| compound | system | method | remark | result |
|---|---|---|---|---|
| free-standing (211) slab of antipolar orthorhombic (Pbca) ZrO2 with 5 cation layers | hkl for a 10.1 × 5.3 × 5.1 Å cell, ε_biax = -1.5%, bare | one-shot HSE06 on r2SCAN+rVV10 orbitals and geometries | not checked against measurements; the k-mesh can miss a band edge | electron affinity (from the bulk band edge, mean of both faces) 2.73 eV |
| a free-standing (010) film of 6 cation layers cut from polar orthorhombic (Pca21) HfO2 | polar axis c, with 1 × (3 O replaced by 2 N) on each face per 26 Å² cell | one-shot HSE06 on r2SCAN+rVV10 orbitals and geometries | not checked against measurements; the k-mesh can miss a band edge | electron affinity (from the bulk band edge, mean of both faces) 2.05 eV |
| a free-standing (010) film of 6 cation layers cut from monoclinic (P21/c) Hf0.5Zr0.5O2 | Hf and Zr in alternate planes, at -3% biaxial strain, bare | r2SCAN+rVV10 | not checked against measurements; the k-mesh can miss a band edge | electron affinity (from the bulk band edge, face with the higher vacuum level) 3.95 eV; electron affinity (from the bulk band edge, face with the lower vacuum level) 3.91 eV |
| 13-cation-layer unsupported (110) slab of anatase TiO2 (space group I41/amd) | unpassivated | HSE06 on r2SCAN+rVV10 geometries | not checked against measurements; the k-mesh can miss a band edge | electron affinity (from the bulk band edge, mean of both faces) 4.37 eV |